First-principles data

a-InGaZnO4, O atom (bonded to 1 In, 1 Ga and 1 Zn; 3.03 Å from the defect) at interstitial H (charge -1; as H on metal; nearest metals Zn at 1.7 Å, Ga at 1.7 Å, Ga at 3.1 Å, In at 3.4 Å and In at 3.4 Å)
functional: DFT-r2SCAN
remark: such values missed their lab check; a learned potential made the glass; usually not the lowest form at this charge; includes a lasting rearrangement of the glass
¹⁷O quadrupolar coupling constant C_Q: 5.79 MHz
EFG tensor asymmetry: 0.17

a-In–Ga–Zn–O with cation ratio In:Ga:Zn = 5:1:3, O atom (bonded to 4 In; 3.89 Å from the defect) at an O vacancy holding two H (charge +2; as one H on metal and a hydroxyl; the missing O was bonded to 3 In and 1 Ga; nearest metals Ga at 1.8 Å, In at 2.3 Å, In at 2.3 Å, In at 2.3 Å and In at 3.5 Å)
functional: DFT-r2SCAN
remark: such values missed their lab check; a learned potential made the glass
¹⁷O quadrupolar coupling constant C_Q: 2.84 MHz
EFG tensor asymmetry: 0.70